{"compound": "Ni15Al4Sn", "space_group": "P4/mmm", "method": "r²SCAN", "log moment slope with log volume": 1.10, "hydrostatic bulk modulus [GPa]": 198}
{"compound": "LaZrZn4", "space_group": "P6/mmm, hexagonal", "method": "r²SCAN", "log moment slope with log volume": 1.22, "hydrostatic bulk modulus [GPa]": 80.5}
{"compound": "Fe5Al", "space_group": "P4/mmm", "method": "r²SCAN", "log moment slope with log volume": 0.66, "hydrostatic bulk modulus [GPa]": 157}
{"compound": "Mn3Se2S4", "space_group": "P3m1, trigonal", "method": "r2SCAN+rVV10", "log moment slope with log volume": -0.09, "hydrostatic bulk modulus [GPa]": 23.0}
{"compound": "NiV2Se4", "space_group": "C2/m, monoclinic", "method": "r²SCAN", "log moment slope with log volume": 0.56, "hydrostatic bulk modulus [GPa]": 73.2}
{"compound": "GaTi4Se8", "space_group": "F-43m, cubic", "method": "r²SCAN", "log moment slope with log volume": 0.82, "hydrostatic bulk modulus [GPa]": 58.2}
{"compound": "ScTi3Sb2", "space_group": "I4mm, tetragonal", "method": "r²SCAN", "log moment slope with log volume": 4.07, "hydrostatic bulk modulus [GPa]": 91.9}
{"compound": "WMnIr6", "space_group": "P-6m2, hexagonal", "method": "r²SCAN", "log moment slope with log volume": 0.97, "hydrostatic bulk modulus [GPa]": 332}